PBEsol gives As at an interstitial site in AlN (defect charge of -1) a distance between As and its nearest N neighbour of 1.90 Å, a distance between As and its nearest Al neighbour of 2.22 Å and an As–Al distance to the 2nd nearest Al atom of 2.24 Å.

HSE06 on r2SCAN+rVV10 geometries predicts that tetragonal ZrO2 in P42/nmc with La at 3.12% and Al at 3.12% of the cation sites and O vacancies at 1.56% of the O sites for charge neutrality (relaxed lattice parameters and positions (zero stress), one Zr30LaAlO63 SQS, no configurational averaging) (remark: not checked against measurements) has a computed bandgap (counting any defect levels) of 5.57 eV.

DD-PBE0 on HSE06 geometries gives W on In's site next to a vacancy of Ga in InGaZnO4 (P2/m) (Ga and Zn ordered in rows, charge +1, spin 1/2, on the In site with 6 O at a mean 2.19 Å, about C1 symmetry, nucleus: O with 2 Ga at 1.88 to 1.91 Å and 1 Zn at 2.00 Å, 2.59 Å from the atom with the most spin) (remark: not fully relaxed) a ¹⁷O isotropic hyperfine coupling constant of -7.11 MHz, an anisotropic ¹⁷O hyperfine coupling constant b (A∥ = a + 2b) of -6.80 MHz, an oxygen-17 quadrupole coupling constant (QCC) of 4.98 MHz and a Voronoi atomic spin population ρ of 0.035 electrons.

harmonic transition-state theory on RPBE//rev-vdW-DF2 predicts that the reaction RuH* → Ru* + H* on Ru/Si-terminated CsCl-type RuSi(110) has a log10 of the forward rate coefficient in s⁻¹ at 200 °C of 8.6, a log10 of the forward rate coefficient in s⁻¹ at 300 °C of 9.4, a log10 of the forward rate coefficient in s⁻¹ at 400 °C of 9.9 and a log10 kb (s⁻¹ per site, unit coverages) at 300 °C of 11.0.

ωB97M-V/C-PCM//B3LYP-D4 predicts that the reaction of HF with Si(OSiH3)F2–OSiH3 (model compound for SiO2) that cleaves the Si–O linkage in aqueous solution (no further explicit waters, etchant at 1 mol/L, associative path) (remark: this method missed its lab check) has a ΔG of the reactant complex vs. separated reactants (25 °C) of 28.0 kJ/mol, a relative Gibbs energy of TS1 (Si-F bond forming and H transfer, 25 °C, separated reactants taken as zero) of 111.6 kJ/mol, a Gibbs free energy of the intermediate (adduct) relative to the separated reactants at 25 °C of 28.6 kJ/mol, a Gibbs energy at 25 °C of the second transition state, where the silicon–oxygen bond breaks, referenced to infinitely separated reactants of 27.7 kJ/mol and a product-complex free energy at 25 °C, referenced to the free reactants of 12.3 kJ/mol.

PBEsol predicts that a 3-atom Pd cluster on Mo(110) (lowest form found, unreacted with the surface) (remark: the same calculation in r2SCAN+rVV10 missed its lab check) has an average adatom–adatom binding energy per atom of the cluster, isolated-adatom reference (positive = attractive) of 0.12 eV, an E_(N−1) + E1 − EN (adsorbed clusters and isolated adatom) of 0.21 eV, a formation energy per atom relative to the bulk metal of -0.49 eV and an average energy per atom needed to remove all atoms of the cluster from the surface to vacuum as free atoms of 4.93 eV.

scalar-relativistic LDA gives an isolated pair of neutral Ta and Tl atoms (lowest electronic state found, relative to the separate atoms) (remark: not checked against measurements) a pair potential V(r) at r = 1 Å of 328.5 eV and a pair potential V(r) at r = 1.1 Å of 208.2 eV.

ωB97M-V//ωB97X-D3(BJ) gives gaseous PdS⁺ (quartet, cation of: palladium monosulfide) (remark: the doublet is spin-contaminated, so the true gap may differ much) an E_elec(S = 1/2) − E_elec(S = 3/2) of 0.27 eV.

PBEsol on rescaled r2SCAN geometries gives a free-standing (111) slab, 0.82 nm thick, of CoSi2 (No. 225) (8-layer slab, Si-terminated on both sides, outermost Si–Si interlayer spacing 1.53 Å before relaxation, transport along [10-1] at 300 K) (remark: not checked against measurements) a ballistic conductance per unit width for a Fermi level shift of -0.2 eV of 8.10 G₀/nm, a ballistic conductance per unit width for a Fermi level shift of -0.1 eV of 7.24 G₀/nm, a ballistic conductance per unit width for a Fermi level shift of +0.1 eV of 7.07 G₀/nm and a ballistic conductance per unit width for a Fermi level shift of +0.2 eV of 7.38 G₀/nm.

HSE06 on r2SCAN geometries predicts that an O atom (bonded to 1 In, 1 Ga and 2 Zn; 3.12 Å from the defect) at interstitial H (charge +1; as a hydroxyl; nearest metals Zn at 2.3 Å, In at 2.4 Å, Ga at 2.5 Å, Zn at 2.7 Å and In at 3.0 Å) in a-InGaZnO (In:Ga:Zn = 4:2:3) (remark: such values missed their lab check; a learned potential made the glass; includes a lasting rearrangement of the glass) has a ¹⁷O quadrupole coupling constant (C_Q) of 2.71 MHz.

PBE0-D3(BJ)//ωB97X-D3(BJ) gives the gas-phase dissociative electron attachment e⁻ + AlMe2(NEtMe) → AlMe2 + NEtMe⁻ (remark: not checked against measurements) a 0 K thermochemical limit for the reaction of 3.32 eV.

transition-state theory on rev-vdW-DF2//r2SCAN+rVV10 gives the reaction SiMe3(NMe2) → C5H14NSi* + H* (by C-H scission, with the H going to the surface's Cl; SiMe3(NMe2) = (dimethylamino)trimethylsilane) on Cu(100), with half a layer of Cl in fourfold hollows (c(2×2)) (surface cell area 1.01 nm², p = 10 Pa) (remark: this method missed its lab check on sticking probabilities; a by-product's leaving isn't counted; the product can fall back, so it assumes a further step that takes 1 s; with estimated vibrations) a log10 of the net turnover frequency in s⁻¹ at 150 °C, neglecting competing reactions of -21.2, a log10 of the net turnover frequency in s⁻¹ at 250 °C, neglecting competing reactions of -19.8, a log10 of the net turnover frequency in s⁻¹ at 350 °C, neglecting competing reactions of -18.8 and a log10 of the net turnover frequency in s⁻¹ at 450 °C, neglecting competing reactions of -18.1.